Calculated properties

With PBEsol ΔSCF on r2SCAN+rVV10 geometries, we obtain for an F atom (bonded to H; accepting an H bond from O) of intact adsorbed HF on amorphous HfO2 with 6.7 OH per nm² (coverage 0.84 per nm²) (remark: its lab check passed, but had no case like this; one small patch, and a learned potential made the glass; partly dissociated, with a bond stretched by over 18%; at best metastable, as a reacted form is lower) a F 1s core-level binding energy (CLBE, from the surface's pre-adsorption vacuum level, aligned to one measured peak) of 689.28 eV.

Calculations on SiGe etching by aqueous OH⁻ plus N(CH3)4⁺ (cluster GeH2(SiH3)-SiH3, Ge-Si bond broken) (reactants plus 3 explicit H2O, preformed etchant complex conc. 1 M, direct non-adduct route) with LC-ωPBE-D3(BJ)/SMD//B3LYP-D4 (remark: this method missed its lab check) yield a Gibbs free energy of association of the separated reactants into the reactant complex at 25 °C of 23.4 kJ/mol, a ΔG of the intermediate vs. separated reactants (bond broken, new group bound to the center, 25 °C) of 114.9 kJ/mol, a G(TS2) − G(separated reactants) for H transfer at 25 °C of 123.2 kJ/mol and a product-complex free energy at 25 °C, referenced to the free reactants of 22.3 kJ/mol.

Calculations on interstitial H at the (112)[1-10] symmetric tilt grain boundary in C11b MoSi2 (solute coverage of 2.44 nm⁻²) with PBEsol + Landauer transport (remark: the same calculation in r2SCAN missed its lab check on pure metals' clean boundaries; may not be converged; sensitive to the cell, as the crystal has few channels) yield an added area-specific resistance vs. the undoped boundary of -4.1 fΩ m², a specific resistance of 9.64 fΩ m², a mean electron reflectance of 58.2 % and a G/A (Landauer) of 0.06039 ×10¹⁵ S/m².

With one-shot HSE06 on r2SCAN+rVV10 orbitals and geometries, we obtain for a free-standing Hf0.5Zr0.5O2 slab (parent phase: polar orthorhombic Pca21, orientation: (111), cation layers: 5) (Ps along c, interleaved Hf and Zr atomic layers, double-sided HCl adsorption, 1 per side per 45 Å² cell) (remark: this method missed its lab check; sensitive to the arrangement of H; the k-mesh can miss a band edge) a bulk-referenced IP on the positive side of the polarization of 8.18 eV and an ionisation energy I from bulk Ev at the surface with negative bound charge of 9.78 eV.

With r²SCAN, we obtain for the point defect Pt_Ti in anatase TiO2 a r_min(Pt–O), charge state q = +4 of 1.91 Å, an off-center distance of the Pt dopant, charge state +4 of 0.01 Å, a r_min(Pt–O), charge state q = +3 of 1.92 Å, an off-center distance of the Pt dopant, charge state +3 of 0.01 Å, a r_min(Pt–O), charge state q = +2 of 1.90 Å and an off-center distance of the Pt dopant, charge state +2 of 0.07 Å.

With ωB97M-V/C-PCM//B3LYP-D4 with no outer waters, we obtain for the reaction [Pt(H2O)4]²⁺ + NO3⁻ ⇌ [Pt(NO3)(H2O)3]⁺ + H2O in aqueous solution (ligand, in any protonation state: nitrate) (remark: the same calculation in ωB97M-V/SMD missed its lab check) a lg K for complex formation at 25 °C of 9.6.

Calculations on a C atom (bonded to 3 H and C) of intact adsorbed GaEt3 on bare C54-TiSi2(001) (coverage 0.64 per nm²) with r2SCAN ΔSCF on r2SCAN+rVV10 geometries (remark: not checked against measurements; the thin slab distorts; the surface is metastable, as it has a lower form; at best metastable, as a reacted form is lower) yield a C 1s CLS (reference: C bonded to 3 H and C in gas-phase Et3Ga, work function φ of the adsorbate-free surface added) of -1.51 eV, an initial-state part of the C 1s shift (relative to C bonded to 3 H and C in gaseous GaEt3, after adding the adsorbate-free surface's work function) of 0.41 eV and a final-state (screening) part of the C 1s shift (relative to C bonded to 3 H and C in gaseous GaEt3, after adding the adsorbate-free surface's work function) of -1.92 eV.

With LAK + Boltzmann transport with a constant mean free path, we obtain for GaNb4S8 (No. 216) (cell and coordinates from the r²SCAN meta-GGA) (remark: not checked against measurements) an orbital magnetoresistance with the field perpendicular to the current (three-axis average, field × mean free path = 100 T nm) of 0.82 %, an orbital magnetoresistance with the field perpendicular to the current (three-axis average, field × mean free path = 1000 T nm) of 30 %, an orbital Δρ∥/ρ0 averaged over three axes at Bℓ = 100 T·nm of 0.14 % and an orbital Δρ∥/ρ0 averaged over three axes at Bℓ = 1000 T·nm of 1.9 %.

Calculations on the point defect Se_Si in Si (most stable configuration of each charge state) with HSE yield a relaxation volume ΔV_rel of the 0 charge state of 4.0 Å3, a formation energy sensitivity to equibiaxial tensile strain in the (001) plane for the defect with charge 0, ∂E_form/∂ε of -31 meV/% and a dE_f/dε (uniaxial stress ∥ [110], tensile ε > 0, q = 0) of -14 meV/%.

With B2GP-PLYP-D3(BJ)//ωB97X-D3(BJ), we obtain for the Zr⁺ + H⁻ ion-pair channel in gas-phase electron–ZrH collisions (remark: not checked against measurements; a ground state's spin is unsure; an atom's spin-orbit lowering may be too small) a thermodynamic threshold (T = 0 K) of 8.40 eV.

Calculations on the gas-phase dissociative electron attachment e⁻ + Zr(NMe2)(OH) → Zr(NMe2)⁻ + OH with PBE0-D3(BJ)//ωB97X-D3(BJ) (remark: not checked against measurements; a ground state's spin is unsure) yield a thermodynamic threshold (T = 0 K) of 4.88 eV.

With r2SCAN-D4/SMD//B3LYP-D4 with no outer waters, we obtain for the aqueous conversion of [Al(C2H5NO2)(OH)(H2O)4]²⁺ (octahedral, singlet, ligand bound by 1 carboxyl O, protonated at amine N) to [Al(C2H5NO2)(OH)(H2O)3]²⁺ (trigonal bipyramidal, singlet, ligand bound by 1 carboxyl O, protonated at amine N) (balanced by liquid water; ligand, in any protonation state: glycinate) (remark: not checked against measurements) a ΔG° at 25 °C of 22.6 kJ/mol.

With r²SCAN, we obtain for H interstitial in amorphous InGaZnO4 (cooling rate 270 K/ps) (charge state +1, H forms a hydroxyl on an O with one Zn (2.09 Å) and two In neighbours (2.28, 2.52 Å), nearest other O 1.92 Å from H) (remark: a learned potential made the glass; this method's wavenumbers just missed their lab check) a harmonic O-H stretching frequency of 3516 cm-1, an O–H bond length of 0.977 Å and a QTAIM charge of H of 0.59 e.

Calculations on the reaction OctPO3H2 → C8H18O3P* + H* (by C-H scission; OctPO3H2 = octylphosphonic acid) on clean (111) surface of copper (in-plane cell area 1.48 nm², pressure of the gas 10 Pa) with transition-state theory on rev-vdW-DF2//r2SCAN+rVV10 (remark: this method missed its lab check on sticking probabilities; crowded by its periodic images; with estimated vibrations) yield a log10 of the first-order rate constant for reaction of the adsorbed species, in s⁻¹, at 250 °C of -1.2.

With LAK on r2SCAN geometries, we obtain for an In atom (bonded to 6 O; 3.84 Å from the defect) at an O vacancy holding one H (charge -1; as H on metal; the missing O was bonded to 2 In and 2 Zn; nearest metals Zn at 1.5 Å, Zn at 2.1 Å, In at 2.5 Å, In at 2.5 Å and In at 2.9 Å) in In-Ga-Zn oxide (amorphous, 2:1:1 metal atomic ratio) (remark: such values missed their lab check, which had only other elements; a learned potential made the glass; it may ionize in a larger cell; metals trap two of the electrons, and in HSE06 such forms are almost never as stable as charge +1; includes a lasting rearrangement of the glass) a quadrupole coupling constant C_Q of ¹¹⁵In of 262 MHz.

With r2SCAN+rVV10, we obtain for zincblende Al0.67Sc0.33N with 4.17% of the cations replaced by Be and 4.17% of the anions by O (zero stress, one Al30Sc16Be2N46O2 special quasirandom structure (SQS)) (remark: not checked against measurements) a ΔE relative to wurtzite of 106.7 meV per formula unit.

With r2SCAN+rVV10, we obtain for a short-circuited Pt(001)/PbTiO3(001)/Pt(001) capacitor with a tetragonal P4mm film (17 cation planes thick, ending in PbO, fcc Pt strained to fit the film, abrupt single-domain model, with La in place of all the outermost cations at its top interface, polarized away from the top interface) (remark: not checked against measurements; a band edge is near the Fermi level in r2SCAN+rVV10, so carriers may spill into the film) an Ez in the film (+z along the out-of-plane polarization) of -2.6 MV/cm.

Calculations on the gas-phase dissociative ionization e⁻ + nPrOH → CH3CH2CHOH⁺ + H + 2 e⁻ (parent molecule: 1-propanol) with ωB97M-V//ωB97X-D3(BJ) yield a thermodynamic threshold (T = 0 K) of 10.43 eV.

Calculations on the electron-induced dipolar dissociation of gaseous HOCl into Cl⁻ and OH⁺ with PBE0-D3(BJ)//ωB97X-D3(BJ) (remark: not checked against measurements) yield a thermodynamic threshold (T = 0 K) of 11.75 eV.

With PBEsol on r2SCAN+rVV10 geometries, we obtain for Ca2HfO4 (Ruddlesden-Popper) (stress-free, space group Pbca, the ideal Ruddlesden-Popper cell's axes a ≤ b) (remark: not checked against measurements) an avg. O Born effective charge (BEC, aa component) of -2.54 e, an average Z*bb(O) of -2.54 e and a site-averaged BEC of O along c of -2.46 e.

With r2SCAN+rVV10, we obtain for one triplet O2 molecule in amorphous Al2SiO5 network (at one cell's bottleneck, in a ring of 3 Al, 3 Si and 6 O atoms, centred 1.58 Å from the nearest atom of the undisturbed glass, closest contact O to O 2.38 Å, at the transition state) (remark: a learned potential made the glass; bonds of the glass change; the search can miss sites where the gas takes an electron or reacts) a highest harmonic frequency of the guest (host atoms fixed) of 1540 cm-1, a 2nd highest harmonic frequency from the guest-only partial Hessian of 330 cm-1, a 3rd highest harmonic vibrational wavenumber of the guest in the rigid glass of 300 cm-1, a 4th highest harmonic frequency of the guest (host atoms fixed) of 270 cm-1 and a 5th highest harmonic frequency of the guest (host atoms fixed) of 260 cm-1.

Calculations on the reaction [C4H10O3P]H* + Hf(MeCp)2Me(OMe) → [C4H10O3P]Hf(MeCp)2(OMe)* + CH4 (Hf(MeCp)2Me(OMe) = methoxo(methyl)bis(methylcyclopentadienyl)hafnium) at a full inhibitor layer of butylphosphonic acid (bound by BuPO3H2 → PC4H10O3* + ½ H2; 5.4 per nm²), less one molecule per cell, on clean (110) surface of tungsten (in-plane cell area 1.48 nm², pressure of the gas 10 Pa) with transition-state theory on optB88-vdW//r2SCAN+rVV10 (remark: not checked against measurements; a spectator ligand has slipped on or left its metal; the reference layer relaxed to a lower form; with estimated vibrations) yield a log10 of the net turnover frequency in s⁻¹ at 150 °C, neglecting competing reactions of -11.7, a log10 of the net turnover frequency in s⁻¹ at 250 °C, neglecting competing reactions of -10.4 and a log10 of the net turnover frequency in s⁻¹ at 350 °C, neglecting competing reactions of -9.6.

With transition-state theory on rev-vdW-DF2//r2SCAN+rVV10, we obtain for the reaction SiH2(NEt2)2 → SiH(NEt2)2* + H* (SiH2(NEt2)2 = bis(diethylamino)silane) at a full inhibitor layer of (dimethylamino)trimethylsilane (bound by SiMe3(NMe2) → SiC5H14N* + ½ H2; 1.9 per nm²) on bare Ru(0001) (1.57 nm² cell, gas at 10 Pa) (remark: not checked against measurements; from a constrained structure, not a true saddle; the inhibitors move aside, over an unknown barrier; the rate leaves out the wait in a deeper state, so may be far too fast; the top may be a constrained point on the way into the layer; with estimated vibrations) a log10 of the net turnover frequency in s⁻¹ at 150 °C, neglecting competing reactions of -7.0, a log10 of the net turnover frequency in s⁻¹ at 250 °C, neglecting competing reactions of -6.3 and a log10 of the net turnover frequency in s⁻¹ at 350 °C, neglecting competing reactions of -5.7.

Calculations on the band of the Ga-N stretch of NH3 bonded to Ga (3 modes per cell) on GaN(0001), with NH2 on three in four of the top Ga atoms and NH3 on the rest (1.0 nm² cell) with GGA-PBEsol (remark: the slab has an unscreened polarization field) yield a mean harmonic wavenumber weighted by IR intensity of 476 cm-1.

Calculations on SiMe3Cl adsorbed on Co(0001), with a full layer of H in fcc hollows (associative (non-dissociative) adsorption at 1.19 nm⁻²) with r2SCAN+rVV10 yield a closest-contact distance between adsorbate H and surface Co atoms not bonded to each other of 3.04 Å.

Calculations on slip by 1/2[1-11] on the (110) plane in RhAl (No. 221) (εzz = −3% (z ∥ plane normal), enthalpy at the corresponding fixed σzz) with LDA on r2SCAN geometries (remark: not checked against measurements; the energy rises all the way to the end) yield an unstable stacking fault energy γ_usf with relaxation only normal to the slip plane of 1686 mJ/m².

Calculations on a surface Si atom (bonded to 3 Co and 2 Si, and to Cl of the adsorbate; level with the adsorbate-free surface's top heavy atom) beside reacted SOCl2 (split into OS (on Co and Si) and 2 × Cl (on Co and Si)) on clean CoSi2(111) with the surface stacking sequence Si/Co/Si (0.91 nm⁻² coverage) with r2SCAN+rVV10 (remark: other products may be lower) yield a shortest Si–Co bond of 2.22 Å, a longest Si–Co bond length of 2.35 Å, a smallest bonded Si–Si distance of 2.58 Å, a largest bonded Si–Si distance of 2.62 Å and a Si(surface)-Cl(adsorbate) bond distance of 2.18 Å.

With CCSD(T)//ωB97X-D3(BJ), we obtain for the gas-phase dissociation PH2(NHMe) → PH(NHMe) + H (remark: not checked against measurements) a bond dissociation energy at 0 K of 3.20 eV.

Calculations on the reaction cyclo[CCHCHCHCH]* → cyclo[CCCHCHCH]* + H* on Al/Sc-terminated Al3Sc(111) precovered with 13.8 Al per nm² (surface cell area 1.16 nm²) with RPBE//rev-vdW-DF2 yield an activation energy (Ea) relative to the adsorbed reactant state of 1.07 eV and a transition-state energy relative to that on the clean surface, both referenced to the gas phase of 0.20 eV.

Calculations on F_i in a-In-Ga-Zn-O (In:Ga:Zn = 3:1:1) (at a site where it rests at charge -1 as a fluoride ion, with F bonded to Ga at 1.95 Å, Zn at 2.12 Å, In at 2.25 Å, Fermi level at the conduction band minimum, against ½F2) with HISS (remark: a learned potential made the glass; not checked against measurements; one site in one model; includes a lasting rearrangement of the glass) yield a defect formation energy E^f[X^q] for q = -1 of -3.53 eV.

Calculations on gaseous IrCp(CO)(N2) (name: carbonyl(cyclopentadienyl)(dinitrogen)iridium) with ωB97M-V without VV10//ωB97X-D3(BJ) yield a dipole moment of 3.07 D.

Calculations on the point defect Ge_N in beta-Si3N4 (3-coordinate N site, mean N–Si bond length 1.73 Å, spin-only moments 1 μB (charge 0) and 0 μB (charge -1), charge -1 in a higher-lying local minimum) with DD-r2SCAN (remark: one charge is never the lowest (negative U); such values missed their lab check) yield an emission FWHM at 0 K for electron capture in charge state 0 of 0.60 eV and a PL band width W(0 K) for hole capture by the -1 state of 0.60 eV.